formula & symmetry & case & method & remark & result \\
\hline
GaP & - & Si$_{Ga}$-V$_{Ga}$ pair, charge +1, spin 3/2, about Cs symmetry, nucleus: P with 3 Ga at 2.35 to 2.36 Å, with the most spin & HSE & the ground state is unsure; the isotropic part lacks core polarization & isotropic ³¹P hyperfine coupling a 107 MHz; axial ³¹P hyperfine coupling b (A∥ = a + 2b) 73.9 MHz \\
Co & P6$_3$/mmc & point defect P$_{i}$, ferromagnetic, under 1 bar of P2, if no compound forms & r2SCAN on rescaled RPBE geometries & not checked against measurements; this functional tends to overestimate metals' moments & log10 of the solubility in P atoms per host atom (100 °C) -22.0; log10 of the solubility in P atoms per host atom (400 °C) -14.0; log10 of the solubility in P atoms per host atom (800 °C) -10.3 \\
reaction Ta(NH2)Cp(CO)2* → Ta(NH2)Cp(CO)* + CO* on N-terminated ε-TaN(10-11) & - & - & r2SCAN+rVV10//rev-vdW-DF2 & this method puts whole depositions too far uphill & reaction energy (each species adsorbed separately) -0.55 eV \\
hexagonal La2O3 & P-3m1 & Y on La's site next to a vacancy of O, charge -1, spin 1/2, on the O site with 6 La at a mean 2.73 Å, about C1 symmetry, nucleus: La with 7 O at 2.31 to 2.76 Å, 6.74 Å from the atom with the most spin & DD-PBE0 on HSE06 geometries & this charge is never the stable one; the defect's images may have set the spin's place & net spin on the atom (in its Voronoi cell) 0.006 electrons \\
unsupported w-ZnO(10$\bar{1}$0) film (P6_3mc, 6 cation layers) & - & 2×1 cell, bare, doped with 1 Ga for Zn and 1 N for O per 34 Å² cell, dopants in the outermost cation layer & one-shot HSE06 on r2SCAN+rVV10 orbitals and geometries & not checked against measurements & solution energy (taking up β-Ga2O3 and NH3 and giving off wurtzite ZnO and H2O) 0.545 eV per Ga \\
(01$\bar{1}$2)-oriented InF$_3$ surface & - & ligand transfer F* + SiCl3(CH3) → Cl* + SiFCl2(CH3), which hands Cl to a top In atom (originally bonded to 6 F), 1.17 nm² cell & RPBE//r2SCAN+rVV10 & r2SCAN+rVV10 missed its lab check on barriers; a more strongly bound state lies off this path & overall barrier (largest rise from any state to a later one, desorption included) 0.81 eV \\
NbAl$_3$ & I4/mmm & point defect B$_{i}$, most stable site, B next to 4 Al and 2 Nb, B taken from α-rhombohedral B & r2SCAN+rVV10 on rescaled r2SCAN geometries & not checked against measurements & solution energy (without zero-point energy) 1.68 eV \\
F on N's site with added H near the interface of Si3N4 on the polar faces of GaN & - & 3.2 Å into the GaN from interface 1, the Ga face, (0001), of GaN against Si3N4 & HISS & one site in one model; not checked against measurements & passivation reaction energy (negative if exothermic) exchanging atoms with H2 molecules (Fermi level at mid-gap of GaN) 0.61 eV \\